DFT results

Calculations on ordered Na₀.₈Li₀.₂Cl [C2/m] with r²SCAN yield a first-neighbor distance r(Li–Cl) of 2.67 Å and a first-neighbor distance r(Na–Cl) of 2.76 Å. With r²SCAN+rVV10, we obtain for the rubidium thallium selenide RbTlSe₅ [Cm] a minimum Se–Se interatomic distance of 2.36 Å, a first-neighbor distance r(Tl–Se) of 3.26 Å and a first-neighbor distance r(Rb–Se) of 3.41 Å. Calculations on the Y-Ni-Zn compound Y₃NiZn₂ [Pnma] with r²SCAN yield a first-neighbor distance r(Ni–Zn) of 2.44 Å and a first-neighbor distance r(Y–Ni) of 2.69 Å. With r²SCAN, we obtain for LuNbOs2 [P4/mmm] a first-neighbor distance r(Nb–Os) of 2.73 Å and a first-neighbor distance r(Lu–Os) of 2.90 Å.